crystal; space group; case; theory; remark; result
ordered In0.25Al0.75As; P-43m; Li on the Al site (LiAl), alloy with ordered site occupancies; HSE06; a further charge may be stable; "max. stable charge state q 0.00 e; lowest charge state that is stable -2 e"
ZB gallium arsenide; -; Se–C complex (SeAs–CAs), charge 0, Cs symmetry, local vibrational mode: the 3rd highest of 3, mainly a stretch of Ga-C; PBEsol at r2SCAN's lattice; -; vibrational wavenumber in the harmonic approximation using a cell with 64 sites and a single k point 536 cm⁻¹
amorphous In-Ga-Zn oxide (In:Ga:Zn = 4:1:1); -; O atom (bonded to 3 In and 1 Zn at 2.07 to 2.48 Å), defect-free, quenched sample 6; HSE06 on r2SCAN geometries; "such values missed their lab check; a learned potential made the glass"; electric quadrupole coupling constant C_Q of the O-17 nucleus -3.62 MHz
the reaction Al(dmap)(CH3)2* → Al(dmap)(CH3)* + CH3* on Al/Cu-terminated θ-CuAl2(101); -; dmap: 1-dimethylamino-2-propoxide; harmonic transition-state theory on optB88-vdW//rev-vdW-DF2; "the same calculation in rev-vdW-DF2 missed its lab check on barriers; the surface itself rearranges"; "log10 k_fwd (s⁻¹) at 200 °C 5.1; log10 k_fwd (s⁻¹) at 300 °C 6.2; log10 k_fwd (s⁻¹) at 400 °C 7.0; common logarithm of the rate constant of the back reaction in s⁻¹ per site, at 300 °C and unit coverages 3.7; log10 of the probability of reaction per surface impingement from the gas at 300 °C 0.0"
hydroxylated h-La2O3(0001) with 10.0 OH/nm²; -; reaction OH* + H2S → SH* + H2O (surface group's replacement), cell cross-section 1.20 nm² parallel to the surface; RPBE//r2SCAN+rVV10; not checked against measurements; ΔE_ads before reaction (negative if bound) -0.03 eV
the reaction CHCHCHC* → CHCHCC* + H* on Al/Cu-terminated η2-CuAl(001) (axes b < c < a); -; -; r2SCAN+rVV10//rev-vdW-DF2; not checked against measurements; ΔE_rxn (species adsorbed separately) 0.81 eV
Al(hfac)(CH3)2 adsorbed on Rh(100); -; hfac: hexafluoroacetylacetonate; rev-vdW-DF2; -; "r(O–C) within the adsorbate 1.39 Å; r_max(C–C), adsorbate-internal bonds 1.53 Å; longest intra-adsorbate C-F bond length 1.36 Å"
gaseous AlMe2(OEt); -; name: ethoxodimethylaluminium; binary-encounter-Bethe (BEB) theory on G0W0 levels//ωB97X-D3(BJ); not checked against measurements; "σ_ion (total, electron impact, 12 eV) 0.472 Å²; σ_ion (total, electron impact, 15 eV) 2.13 Å²; σ_ion (total, electron impact, 20 eV) 6.13 Å²; σ_ion (total, electron impact, 30 eV) 11.8 Å²; σ_ion (total, electron impact, 50 eV) 16.3 Å²; σ_ion (total, electron impact, 70 eV) 17.2 Å²"